Calculations on Zn2CdSTe2 in Imm2 with HSE yield a calculated Eg of 1.59 eV.

With HSE12s, we obtain for Zn3HgCdTe5 in Cm an effective mass of electrons of 0.10 mₑ.

With CHGNet 0.3.0 (machine-learned potential), we obtain for the RhMnHf2(110) surface in Fm-3m (d_slab = 9.0 Å) an E_surf of 1.15 J m⁻².

With HISS, we obtain for Se substituting for O (5-fold site) in BaPbO3 in Imma (1 in 18) a calculated width of the largest electronic gap close to EF of 0.760 eV and a calculated E_gap (HOMO-LUMO) of 0.760 eV.